DFT results

## rhombohedral TaV2B6 (space group R-3m)
PET-OMAD-S (machine-learned potential) results
bulk modulus: 262 GPa

## rock-salt SrS (space group Fm-3m)
DFT-PBE results
bulk modulus: 49 GPa
measured: bulk modulus = 58 GPa

## rhombohedral Mg3In2 (space group R-3m)
PET-OMAD-S (machine-learned potential) results
lowest optical phonon at the zone centre (negative if imaginary): 74.91 cm⁻¹

## tetragonal Zn2TeSe (space group P-4m2)
DFT-PBEsol results
volume: 25.1 Å³ per atom

## rhombohedral Hg2STe (space group R3m)
DFT-PBEsol results
density of states within about 0.2 eV of the Fermi level: 0.080 states/eV per atom
shear modulus (Hill average): 13.24 GPa
Young's modulus (Hill average): 36.37 GPa
elastic constant C11: 69.67 GPa
elastic constant C12: 36.75 GPa
elastic constant C13: 34.87 GPa

## cubic aluminum antimonide, +1.5% equibiaxial strain in (001), other strain components zero
DFT-PBEsol results
mean distance to the nearest neighbour: 2.692 Å
shortest distance from Al to its first shell of neighbours: 2.692 Å
longest distance from Al to its first shell of neighbours: 2.692 Å

## rhombohedral RbYS2 (space group R-3m), +1.6% equibiaxial strain in (0001), other strain components zero
DFT-PBEsol results
energy relative to the unstrained cell: 4.638 meV/atom
mean in-plane stress, positive in tension: 1.730 GPa

## white tin (tin), -2.4% (001) biaxial strain
DFT-PBEsol results
lattice constant a: 5.688 Å
lattice constant c: 3.209 Å
density: 7.594 g/cm³
mean distance to the nearest neighbour: 2.955 Å
shortest distance from Sn to its first shell of neighbours: 2.955 Å
longest distance from Sn to its first shell of neighbours: 3.209 Å
measured: unstrained Sn (β (white, body-centred tetragonal), I41/amd): density = 7.29 g/cm³; unstrained Sn (β, I41/amd): a = 5.83 Å